DFT results

r2SCAN+rVV10 predicts that Ba2InBiP (space group P21/m) has an ε2 at 3 eV excluding the intraband (Drude) term of 11 and an ε2 at 5 eV excluding the intraband (Drude) term of 6.4.

r2SCAN gives Y8Ge3AsS4 (space group R-3m) an ε2 at 3 eV excluding the intraband (Drude) term of 8.2 and an ε2 at 5 eV excluding the intraband (Drude) term of 7.1.

r2SCAN+rVV10 predicts that Sr2AgAu4Sb3 (space group P-4m2) has an ε2 at 0.5 eV excluding the intraband (Drude) term of 28, an ε2 at 0.75 eV excluding the intraband (Drude) term of 32, an ε2 at 1 eV excluding the intraband (Drude) term of 23, an ε2 at 1.25 eV excluding the intraband (Drude) term of 16, an ε2 at 1.5 eV excluding the intraband (Drude) term of 15 and an ε2 at 2 eV excluding the intraband (Drude) term of 17.

r2SCAN gives Au6Zn12Ga (space group R-3) an ε2 at 0.5 eV excluding the intraband (Drude) term of 109, an ε2 at 0.75 eV excluding the intraband (Drude) term of 61, an ε2 at 1 eV excluding the intraband (Drude) term of 54, an ε2 at 1.25 eV excluding the intraband (Drude) term of 49, an ε2 at 1.5 eV excluding the intraband (Drude) term of 42 and an ε2 at 2 eV excluding the intraband (Drude) term of 33.

r2SCAN predicts that Sr2Ag2Ge (space group C2/m) has an ε2 at 3 eV excluding the intraband (Drude) term of 6.2 and an ε2 at 5 eV excluding the intraband (Drude) term of 4.0.

r2SCAN predicts that CaZnSi (space group P6_3/mmc) has an ε2 at 0.5 eV excluding the intraband (Drude) term of 15, an ε2 at 0.75 eV excluding the intraband (Drude) term of 16, an ε2 at 1 eV excluding the intraband (Drude) term of 11, an ε2 at 1.25 eV excluding the intraband (Drude) term of 6.3, an ε2 at 1.5 eV excluding the intraband (Drude) term of 8.1 and an ε2 at 2 eV excluding the intraband (Drude) term of 24.

r2SCAN gives HoPdIn (space group P-62m) an ε2 at 3 eV excluding the intraband (Drude) term of 11 and an ε2 at 5 eV excluding the intraband (Drude) term of 7.3.

r2SCAN gives Zr3Rh2Pd (space group P4/mmm) an ε2 at 3 eV excluding the intraband (Drude) term of 8.5 and an ε2 at 5 eV excluding the intraband (Drude) term of 12.

r2SCAN gives La3PdAg2In3 (space group P-62m) an ε2 at 0.5 eV excluding the intraband (Drude) term of 48, an ε2 at 0.75 eV excluding the intraband (Drude) term of 38, an ε2 at 1 eV excluding the intraband (Drude) term of 31, an ε2 at 1.25 eV excluding the intraband (Drude) term of 31, an ε2 at 1.5 eV excluding the intraband (Drude) term of 24 and an ε2 at 2 eV excluding the intraband (Drude) term of 21.

r2SCAN gives Pd2BiTe (space group Pbcm) an ε2 at 3 eV excluding the intraband (Drude) term of 8.2 and an ε2 at 5 eV excluding the intraband (Drude) term of 6.0.

r2SCAN gives Ti7Al (space group Fm-3m) an ε2 at 0.5 eV excluding the intraband (Drude) term of 91, an ε2 at 0.75 eV excluding the intraband (Drude) term of 50, an ε2 at 1 eV excluding the intraband (Drude) term of 32, an ε2 at 1.25 eV excluding the intraband (Drude) term of 31, an ε2 at 1.5 eV excluding the intraband (Drude) term of 25 and an ε2 at 2 eV excluding the intraband (Drude) term of 19.

r2SCAN gives Cu3Au7 (space group C2/m) an ε2 at 0.5 eV excluding the intraband (Drude) term of 68, an ε2 at 0.75 eV excluding the intraband (Drude) term of 20, an ε2 at 1 eV excluding the intraband (Drude) term of 8.3, an ε2 at 1.25 eV excluding the intraband (Drude) term of 4.0, an ε2 at 1.5 eV excluding the intraband (Drude) term of 2.2 and an ε2 at 2 eV excluding the intraband (Drude) term of 6.2.

r2SCAN gives CuZnSb2 (space group P-3m1) an ε2 at 0.5 eV excluding the intraband (Drude) term of 46, an ε2 at 0.75 eV excluding the intraband (Drude) term of 68, an ε2 at 1 eV excluding the intraband (Drude) term of 46, an ε2 at 1.25 eV excluding the intraband (Drude) term of 23, an ε2 at 1.5 eV excluding the intraband (Drude) term of 18 and an ε2 at 2 eV excluding the intraband (Drude) term of 14.

r2SCAN gives Sc2Pd3 (space group Cmcm) an ε2 at 3 eV excluding the intraband (Drude) term of 9.2 and an ε2 at 5 eV excluding the intraband (Drude) term of 11.

r2SCAN predicts that Ba3Pd7Au2 (space group R-3m) has an ε2 at 0.5 eV excluding the intraband (Drude) term of 22, an ε2 at 0.75 eV excluding the intraband (Drude) term of 18, an ε2 at 1 eV excluding the intraband (Drude) term of 18, an ε2 at 1.25 eV excluding the intraband (Drude) term of 26, an ε2 at 1.5 eV excluding the intraband (Drude) term of 32 and an ε2 at 2 eV excluding the intraband (Drude) term of 21.

r2SCAN predicts that Ba2MgAu6Al (space group R-3m) has an ε2 at 3 eV excluding the intraband (Drude) term of 6.5 and an ε2 at 5 eV excluding the intraband (Drude) term of 4.5.

r2SCAN predicts that Hf2RuAl3 (space group R-3m) has an ε2 at 0.5 eV excluding the intraband (Drude) term of 66, an ε2 at 0.75 eV excluding the intraband (Drude) term of 54, an ε2 at 1 eV excluding the intraband (Drude) term of 44, an ε2 at 1.25 eV excluding the intraband (Drude) term of 30, an ε2 at 1.5 eV excluding the intraband (Drude) term of 27 and an ε2 at 2 eV excluding the intraband (Drude) term of 18.

r2SCAN predicts that ScIrGa4Al (space group P4/mmm) has an ε2 at 0.5 eV excluding the intraband (Drude) term of 42, an ε2 at 0.75 eV excluding the intraband (Drude) term of 36, an ε2 at 1 eV excluding the intraband (Drude) term of 33, an ε2 at 1.25 eV excluding the intraband (Drude) term of 28, an ε2 at 1.5 eV excluding the intraband (Drude) term of 25 and an ε2 at 2 eV excluding the intraband (Drude) term of 20.

r2SCAN gives IrPd3In4 (space group P4/mmm) an ε2 at 3 eV excluding the intraband (Drude) term of 9.8 and an ε2 at 5 eV excluding the intraband (Drude) term of 8.0.

r2SCAN predicts that ScMgIr (space group P-62m) has an ε2 at 0.5 eV excluding the intraband (Drude) term of 34, an ε2 at 0.75 eV excluding the intraband (Drude) term of 46, an ε2 at 1 eV excluding the intraband (Drude) term of 40, an ε2 at 1.25 eV excluding the intraband (Drude) term of 49, an ε2 at 1.5 eV excluding the intraband (Drude) term of 32 and an ε2 at 2 eV excluding the intraband (Drude) term of 22.

r2SCAN predicts that Ti4AlAsN2 (space group P-6m2) has an ε2 at 0.5 eV excluding the intraband (Drude) term of 59, an ε2 at 0.75 eV excluding the intraband (Drude) term of 46, an ε2 at 1 eV excluding the intraband (Drude) term of 40, an ε2 at 1.25 eV excluding the intraband (Drude) term of 29, an ε2 at 1.5 eV excluding the intraband (Drude) term of 25 and an ε2 at 2 eV excluding the intraband (Drude) term of 22.

r2SCAN predicts that Gd2GaGe (space group Amm2) has an ε2 at 0.5 eV excluding the intraband (Drude) term of 8.9, an ε2 at 0.75 eV excluding the intraband (Drude) term of 9.0, an ε2 at 1 eV excluding the intraband (Drude) term of 12, an ε2 at 1.25 eV excluding the intraband (Drude) term of 13, an ε2 at 1.5 eV excluding the intraband (Drude) term of 13 and an ε2 at 2 eV excluding the intraband (Drude) term of 16.

r2SCAN predicts that Pd5ZnSb (space group P4/mmm) has an ε2 at 3 eV excluding the intraband (Drude) term of 10 and an ε2 at 5 eV excluding the intraband (Drude) term of 4.7.

r2SCAN predicts that Y2Cu4Ga3Al (space group P-4m2) has an ε2 at 0.5 eV excluding the intraband (Drude) term of 56, an ε2 at 0.75 eV excluding the intraband (Drude) term of 35, an ε2 at 1 eV excluding the intraband (Drude) term of 24, an ε2 at 1.25 eV excluding the intraband (Drude) term of 21, an ε2 at 1.5 eV excluding the intraband (Drude) term of 18 and an ε2 at 2 eV excluding the intraband (Drude) term of 7.3.

r2SCAN gives Mo3Zn3C (space group Fd-3m) an ε2 at 3 eV excluding the intraband (Drude) term of 22 and an ε2 at 5 eV excluding the intraband (Drude) term of 11.

r2SCAN gives Cs2NaAu2 (space group C2/c) an ε2 at 0.5 eV excluding the intraband (Drude) term of 25, an ε2 at 0.75 eV excluding the intraband (Drude) term of 12, an ε2 at 1 eV excluding the intraband (Drude) term of 5.2, an ε2 at 1.25 eV excluding the intraband (Drude) term of 4.7, an ε2 at 1.5 eV excluding the intraband (Drude) term of 5.6 and an ε2 at 2 eV excluding the intraband (Drude) term of 6.1.

r2SCAN predicts that Sr3Ca4Au4 (space group Immm) has an ε2 at 3 eV excluding the intraband (Drude) term of 2.3 and an ε2 at 5 eV excluding the intraband (Drude) term of 4.2.

r2SCAN gives RbCu4S3 (space group P4/mmm) an ε2 at 0.5 eV excluding the intraband (Drude) term of 3.5, an ε2 at 0.75 eV excluding the intraband (Drude) term of 2.0, an ε2 at 1 eV excluding the intraband (Drude) term of 2.7, an ε2 at 1.25 eV excluding the intraband (Drude) term of 2.0, an ε2 at 1.5 eV excluding the intraband (Drude) term of 3.8 and an ε2 at 2 eV excluding the intraband (Drude) term of 0.92.

r2SCAN predicts that Fe2Co (space group Cmmm) has an ε2 at 0.5 eV excluding the intraband (Drude) term of 21, an ε2 at 0.75 eV excluding the intraband (Drude) term of 28, an ε2 at 1 eV excluding the intraband (Drude) term of 29, an ε2 at 1.25 eV excluding the intraband (Drude) term of 23, an ε2 at 1.5 eV excluding the intraband (Drude) term of 21 and an ε2 at 2 eV excluding the intraband (Drude) term of 19.

r2SCAN gives ScNiPtGa (space group P-6m2) an ε2 at 0.5 eV excluding the intraband (Drude) term of 92, an ε2 at 0.75 eV excluding the intraband (Drude) term of 44, an ε2 at 1 eV excluding the intraband (Drude) term of 24, an ε2 at 1.25 eV excluding the intraband (Drude) term of 21, an ε2 at 1.5 eV excluding the intraband (Drude) term of 20 and an ε2 at 2 eV excluding the intraband (Drude) term of 14.

r2SCAN gives WIr3Ga2 (space group P4/mmm) an ε2 at 0.5 eV excluding the intraband (Drude) term of 46, an ε2 at 0.75 eV excluding the intraband (Drude) term of 34, an ε2 at 1 eV excluding the intraband (Drude) term of 30, an ε2 at 1.25 eV excluding the intraband (Drude) term of 29, an ε2 at 1.5 eV excluding the intraband (Drude) term of 29 and an ε2 at 2 eV excluding the intraband (Drude) term of 22.

r2SCAN gives Mo2IrPt (space group Pmmm) an ε2 at 3 eV excluding the intraband (Drude) term of 31 and an ε2 at 5 eV excluding the intraband (Drude) term of 12.